First-principles data

With r2SCAN, we obtain for Tm<sub>4</sub>Se<sub>3</sub>S<sub>3</sub> (No. 199) a density of 6.46 g/cm³ and an energy above competing phases of 30 meV/atom.
Calculations on infinite-layer SrFeO<sub>2</sub> with r2SCAN+U yield a formation energy of -2.31 eV/atom.
Calculations on CuNi<sub>3</sub>Fe<sub>5</sub>Cr<sub>3</sub>O<sub>16</sub> (No. 8) with r2SCAN yield a net magnetic moment of 0.04 μB/atom.
With r2SCAN+rVV10, we obtain for Nb<sub>3</sub>VSe<sub>8</sub> (No. 160) a gain of a spin spiral over the lowest collinear order of 0.0 meV per magnetic atom, a twist of the spin spiral of 0 ° per nm and an angle from collinear of the spiral's nearest spins that turn of 0.00 °.
Calculations on HgBeS<sub>2</sub> (No. 122) with G0W0 from r2SCAN yield a calculated excess of the least direct gap over the band gap by G0W0, before the exciton of 0.00 eV.
Calculations on MnFeCo<sub>2</sub> (No. 123) with the RPA on formation and cohesion (on r2SCAN's orbitals) (remark: from α-Mn and ferromagnetic hcp Co) yield a formation energy by the RPA of -0.05 eV per atom.
With r2SCAN, we obtain for WFeC (No. 62) (remark: the magnetic order is undecided) a largest atomic moment of 2.33 μB, a magnetisation of 0.00 T, a size of the spin polarisation at Fermi level of 0.00 % and a lead of parallel spins over the best other order of -0.1 meV per magnetic atom.
With r2SCAN, we obtain for LiNd2RuO6 (P21/c) a density of 6.82 g/cm³ and an energy above competing phases of -45 meV/atom.
With r2SCAN, we obtain for ZnHfMoO<sub>6</sub> (No. 149) a formation energy of -2.46 eV/atom.
Calculations on CuCoScF<sub>7</sub> (No. 36) with r2SCAN+U yield a largest atomic moment of 2.56 μB, a magnetisation of 0.00 T and a lead of parallel spins over the best other order of -1 meV per magnetic atom.
With r2SCAN+rVV10, we obtain for MgNbSe<sub>3</sub> (No. 2) a density of 5.24 g/cm³, an energy above competing phases of 176 meV/atom, a cohesive energy of 4.36 eV/atom and a states at Fermi level of 0.10 per eV per atom.
Calculations on the Cr<sub>3</sub>Mn<sub>2</sub> (1 0 2) surface (No. 139) with r2SCAN+rVV10 yield a work function of 4.07 eV.
Calculations on Cr2PoTe2 (C2/c) with r2SCAN with spin-orbit coupling in second variation yield an orbital moment of the most magnetic atom in r2SCAN of 0.024 μB.
With r2SCAN, we obtain for CrThS<sub>3</sub> (No. 62) a largest atomic moment of 3.26 μB, a magnetisation of 0.00 T and a lead of parallel spins over the best other order of -10 meV per magnetic atom.
Calculations on BaAlO<sub>2</sub>(O<sub>2</sub>) (No. 20) with r2SCAN (remark: the magnetic order is undecided) yield a largest atomic moment of 0.33 μB, a magnetisation of 0.14 T and a lead of parallel spins over the best other order of 0.0 meV per magnetic atom.
With r2SCAN+U, we obtain for InTi2RuO5 (C2/m) a volume of 11.7 Å³/atom.